{"formula": "Hg2ZnTe3", "sg": "I-4m2", "case": "(100) surface, 9.0 Å film", "xc": "PBEsol", "valence band maximum below the vacuum level [eV]": 4.92}